Simulation summary

| crystal | space group | system | theory | remark | result |
|---|---|---|---|---|---|
| bare a-InGaZnO<sub>4</sub> surface | - | C atom (in C6H15InN; bonded to 3 H and N; one of 2 alike) of reacted (3-dimethylaminopropyl)dimethylindium (split into C6H15InN (on O) and CH3 (on In)), surface coverage 0.86 nm⁻² | r2SCAN ΔSCF on r2SCAN+rVV10 geometries | not checked against measurements; one small patch, and a learned potential made the glass; other products may be lower | core-level C 1s binding-energy shift (relative to C bonded to 3 H and N in gaseous InMe2(dmp)) 0.03 eV; initial-state part of the C 1s shift (relative to C bonded to 3 H and N in gaseous InMe2(dmp)) 0.98 eV; final-state (screening) part of the C 1s shift (relative to C bonded to 3 H and N in gaseous InMe2(dmp)) -0.95 eV |
| amorphous oxide with a metal composition of In:Ga:Zn = 1:3:6 | - | O atom (bonded to 1 In, 1 Ga and 2 Zn; 3.47 Å from the defect) at an O vacancy holding one H (charge +1; as H on metal; the missing O was bonded to 2 In, 1 Ga and 1 Zn; nearest metals In at 1.8 Å, Zn at 2.2 Å, Ga at 2.2 Å, In at 2.5 Å and Zn at 3.4 Å) | r2SCAN meta-GGA | such values missed their lab check; a learned potential made the glass; includes a lasting rearrangement of the glass | ¹⁷O quadrupolar coupling constant C_Q -2.61 MHz; asymmetry parameter η of the electric field gradient tensor 0.61 |
| BHF<sub>2</sub>* → BHF* + F* on Mo(321) | - | - | harmonic transition-state theory on RPBE//rev-vdW-DF2 | - | base-10 logarithm of the forward reaction rate constant in s⁻¹ at 200 °C 12.3; base-10 logarithm of the forward reaction rate constant in s⁻¹ at 300 °C 12.4; base-10 logarithm of the forward reaction rate constant in s⁻¹ at 400 °C 12.5; log10(k<sub>rev</sub>/s⁻¹) at 300 °C, per site at unit coverages 3.2; log10 of the reactive uptake coefficient per gas-surface collision at T = 300 °C -0.2 |
| AlH3 adsorbed on Rh(111) | - | - | RPBE//rev-vdW-DF2 | the same calculation in rev-vdW-DF2 missed its lab check | adsorption energy (negative values indicate binding) -3.10 eV; formation energy relative to Al(s) and H<sub>2</sub>(g) -1.80 eV |
| a free-standing (101) film of 4 cation layers cut from anatase (I41/amd) TiO2 | - | 2×1 cell, with 4 H2O taken up on each face per 39 Å² cell | r2SCAN on r2SCAN+rVV10 geometries | not checked against measurements; these methods wrongly put other TiO2 phases below rutile | energy relative to bulk rutile (P42/mnm) and isolated H<sub>2</sub>O at 0 K -250.6 meV per cation; energy of the parent bulk crystal relative to bulk rutile (P42/mnm) -42.5 meV per cation |
| wurtzite ZnO with Mg on 50% of the cation sites, with the dopants filling adjacent basal planes in turn | - | stress-free, Zn24Mg24O48 cell, lowest unconstrained path found for polarization reversal in 48 formula units | r2SCAN+rVV10 | not checked against measurements; its saddle is one of uniform reversal | ferroelectric switching energy barrier 33.0 meV per formula unit |
| W | Im-3m | interstitial B, most stable site, B next to 6 W | r2SCAN meta-GGA | - | smallest ħω of the three localized B modes in a rigid host lattice 77 meV; B LVM energy (middle of 3 modes, fixed host) 77 meV; highest vibrational mode energy ħω of B (host atoms fixed) 129 meV |
| model ruthenium native oxide, disordered RuO<sub>2</sub> on Ru(0001), OH density 3.8 per nm² | - | reaction O-H* + Ru(tmm)(CO)3 → O-Ru(CO)3(tmm·H)* (Ru(tmm)(CO)3 = tricarbonyl(trimethylenemethane)ruthenium) at a full inhibitor layer of butanethiol (bound by BuSH + OH* → C4H9S* + H2O; 3.8 per nm²), less one molecule per cell,, cell footprint 1.57 nm², gas pressure set to 10 Pa | transition-state theory on r2SCAN+rVV10 | not checked against measurements; a higher saddle may lie on the way; an unconfirmed saddle; one patch of a glass that a learned potential made; the reference layer relaxed to a lower form; with estimated vibrations | log10 A (s⁻¹), reaction from the adsorbed state, 250 °C 12.4; log k (base 10, k in s⁻¹) for the surface reaction from the adsorbed state at 250 °C -4.5 |